Simulation summary

According to DFT (r2SCAN), La4RuGe3 [Pmm2] has a N(EF) of 0.49 per eV per atom.
According to DFT (r2SCAN), Sc₂IrAu [P4/mmm] has a real permittivity ε′ at 633 nm of -3.7 and an imaginary part of the dielectric constant at a wavelength of 633 nm of 9.0.
According to r²SCAN+rVV10 shifted to the HSE06 gap, Cs₄GaBr₇ [C2] has a static index of refraction (electronic only) of 1.72, an ε∞ of 2.95, a 589 nm refractive index of 1.75, a long-wavelength birefringence of 0.013, a birefringence Δn at 589 nm of 0.015 and a Vd of 29.
At the r²SCAN+rVV10 level, CrTiV₂O₁₀ [P-4m2] shows an O 2p orbital occupancy per atom of 4.7 and an occupied O 2p band center relative to the valence band maximum of -2.59 eV.
At the DFT (r2SCAN) level, Ag₂Zn₃ [C2/m] shows a real permittivity ε′ at 633 nm of -14 and an imaginary part of the dielectric constant at a wavelength of 633 nm of 17.
According to DFT (r2SCAN), Y₄GaAsSe₂ [P2/m] has an average partial charge on yttrium by Bader partitioning of 1.74 e, an average partial charge on gallium by Bader partitioning of -2.01 e, an average partial charge on arsenic by Bader partitioning of -1.92 e and an average partial charge on selenium by Bader partitioning of -1.51 e.
At the r²SCAN+rVV10 level, Tl₂LaCeSe₄ [P2/m] shows a total magnetic moment per atom of 0.12 μ_B/atom.
At the DFT (r2SCAN) level, MgIr₄Ga₃ [R-3m] shows an interband ε2 at 0.5 eV of 22, an interband ε2 at 0.75 eV of 19, an interband ε2 at 1 eV of 16, an interband ε2 at 1.25 eV of 18, an interband ε2 at 1.5 eV of 18 and an interband ε2 at 2 eV of 16.
At the DFT (r2SCAN) level, La₂PdPtGe₄ [Amm2] shows a dNN(Pt–Ge) of 2.46 angstrom, a dNN(Pd–Ge) of 2.47 angstrom and a dNN(La–Ge) of 3.28 angstrom.
At the DFT (r2SCAN) level, Co₃NiSi₈ [Pm-3m] shows a bulk modulus of 195 GPa.
At the r²SCAN+rVV10 level, Sb(TeO₃)Cl [Pnma] shows a 11 component of the elastic stiffness tensor in Voigt notation of 46.8 GPa, a 12 component of the elastic stiffness tensor in Voigt notation of 18.5 GPa, a 13 component of the elastic stiffness tensor in Voigt notation of 25.8 GPa, a 22 component of the elastic stiffness tensor in Voigt notation of 94.8 GPa, a 23 component of the elastic stiffness tensor in Voigt notation of 21.0 GPa and a 33 component of the elastic stiffness tensor in Voigt notation of 54.6 GPa.
According to DFT (r2SCAN), CsOsIrP2 [I-4m2] has a reflectivity at 450 nm of 42 %, a reflectivity at 550 nm of 38 %, a reflectivity at 633 nm of 37 % and a reflectivity at 650 nm of 37 %.
According to DFT (r2SCAN), ZrNbSi [Pnma] has a volume-specific absorption cross-section σ_abs/V of a small sphere in H₂O (400–700 nm) of 13 μm²/μm³ and a volume-specific absorption cross-section σ_abs/V of a small sphere in H₂O (700–1350 nm) of 4.6 μm²/μm³.
At the DFT (r2SCAN) level, Hf4PdGa [I422] shows an average partial charge on hafnium by Bader partitioning of 0.79 e, an average partial charge on palladium by Bader partitioning of -1.75 e and an average partial charge on gallium by Bader partitioning of -1.41 e.
At the hybrid DFT (HSE06) level, NaNpBr₅ [C2/c] shows a calculated minimum direct energy gap of 2.83 eV.
At the DFT (r2SCAN) level, BaGd2O4 [Fd-3m] shows a shear elastic modulus of 32.2 GPa, a Young's modulus E of 87.7 GPa, a Poisson ratio (ν) of 0.36, a ρ of 6.67 g/cm³, an incompressibility K of 107 GPa and a universal anisotropy index A^U of 1.0.
According to DFT (r2SCAN), SrMg₃Rh₂ [P6/mmm] has an interband ε2 at 0.5 eV of 23, an interband ε2 at 0.75 eV of 36, an interband ε2 at 1 eV of 37, an interband ε2 at 1.25 eV of 18, an interband ε2 at 1.5 eV of 18 and an interband ε2 at 2 eV of 14.
According to DFT (r2SCAN), Ca₂Pt₆Si [C2/m] has a formation energy per atom of -0.91 eV atom⁻¹.
According to DFT (r2SCAN), Sr2CuNSe [P4/mmm] has an in-plane (ab) hole effective mass of 1.1 mₑ and a mh* along c of 0.46 mₑ.
At the DFT (r2SCAN) level, Sc₂MgHf₂ [P-3m1] shows a real permittivity ε′ at 633 nm of -0.96 and an imaginary part of the dielectric constant at a wavelength of 633 nm of 21.
According to DFT (r2SCAN), Ca₂Pd₃PtAl₄ [P-4m2] has a N(EF) of 0.47 per eV per atom.
At the r²SCAN+rVV10 level, RbKNa2S2 [P4mm] shows an energy above the convex hull of 9 meV/atom, a cohesive energy of the solid of 2.99 eV atom⁻¹ and a ρ of 2.47 g/cm³.
According to r²SCAN+U+rVV10, Tl₅FeBr₈ [I-4] has an energy above the convex hull of 141 meV/atom, a ρ of 5.07 g/cm³ and a formation energy with SOC of -0.692 eV atom⁻¹.
At the DFT (r2SCAN) level, Pd₅HgSe [P4/mmm] shows a N(EF) of 0.33 per eV per atom.
According to DFT (r2SCAN), Sc₃Ga₂Al [P4/mmm] has an electric field gradient Vzz at Ga of -0.23 ×10²¹ V/m², a Ga quadrupolar asymmetry parameter ηQ of 0.00, an unsigned quadrupole coupling constant (QCC) of Ga of 0.950 MHz, a Ga NQR frequency ν_NQR (highest line) of 0.475 MHz, an electric field gradient Vzz at Al of 0.08 ×10²¹ V/m² and an Al quadrupolar asymmetry parameter ηQ of 0.00.
According to DFT (r2SCAN), Mg₂AgGa₂ [C2/m] has a N(EF) of 0.28 per eV per atom.
According to DFT (r2SCAN), B2 LaCd has a formation energy per atom of -0.37 eV atom⁻¹.
At the DFT (r2SCAN) level, TiFePd6 [P4/mmm] shows a volume of 14.6 Å³ per atom.
At the DFT (r2SCAN) level, Fe₂Pd₃Pt₂ [C2/m] shows a 46 component of the elastic stiffness tensor in Voigt notation of 4.4 GPa.
At the DFT (r2SCAN) level, ordered Mg₂.₅Zn₀.₅RhIn [P4/mbm] shows a Rh 4d orbital occupancy per atom of 8.8, a centroid of the occupied Rh 4d PDOS (EF = 0) of -2.41 eV, a Zn 3d orbital occupancy per atom of 10, a centroid of the occupied Zn 3d PDOS (EF = 0) of -7.51 eV, an In 5s orbital occupancy per atom of 1.5 and a centroid of the occupied In 5s PDOS (EF = 0) of -5.86 eV.
According to r²SCAN+U+rVV10 shifted to the HSE06 gap, RbKCoCl₄ [P2₁/m] has an optical absorption edge at 1 μm⁻¹ (direct transitions only) of 4.73 eV, a calculated absorption onset relative to the band gap of 0.04 eV, an optical absorption edge at 10 μm⁻¹ (direct transitions only) of 4.88 eV, an absorption coefficient at 589 nm from direct transitions of 0.00 per μm and an ideal solar cell efficiency for a 0.5 μm thick absorber with direct absorption only of 0.0 %.
According to DFT (r2SCAN), FeCoPt₆ [P4/mmm] has a d ln M/d ln V of 0.38 and an incompressibility K of 247 GPa.